formula, symmetry, case, method, result
Bi2SSeI2, -, "bromine substituting for iodine (Br(I)) (site 2 of 2) in a sheet, 1 in 12", HISS, theoretical widest gap near the Fermi level 2.436 eV; theoretical gap between filled and empty levels 2.436 eV
monoclinic Bi2Sb2AsP3, "Cm, No. 8", -, PBEsol, energy of mixing from BiSbAs2 and BiSbP2 in the Pm structure 1.472 meV/atom